DFT results

[r²SCAN] GaAl7N8 [Cm], Ru on Ga's site, an ordered alloy: Bader charge on Ru for defect charge state q = +3 = 1.63 e, Bader charge on Ru for defect charge state q = +2 = 1.45 e, Bader charge on Ru for defect charge state q = +1 = 1.24 e, Bader charge on Ru for defect charge state q = 0 = 1.02 e, Bader charge on Ru for defect charge state q = -2 = 0.33 e
[r²SCAN] tausonite (SrTiO3), Ru dopant on a Ti site (Ru(Ti)): Bader charge on Ru for defect charge state q = +4 = 2.44 e, Bader charge on Ru for defect charge state q = +3 = 2.36 e, Bader charge on Ru for defect charge state q = +2 = 2.27 e, Bader charge on Ru for defect charge state q = +1 = 2.14 e, Bader charge on Ru for defect charge state q = 0 = 1.90 e, Bader charge on Ru for defect charge state q = -1 = 1.66 e
[r²SCAN] zircon-type HfSiO4, Ru dopant on a Hf site (Ru(Hf)) (remark: this charge state isn't settled): Bader charge on Ru for defect charge state q = 0 = 2.06 e, Bader charge on Ru for defect charge state q = -2 = 1.22 e
[r²SCAN] bixbyite In2O3, Ru dopant on an In site (Ru(In)), on the 8a site with 6 O neighbours at a mean 2.18 Å: Bader charge on Ru for defect charge state q = +2 = 2.16 e, Bader charge on Ru for defect charge state q = +1 = 1.90 e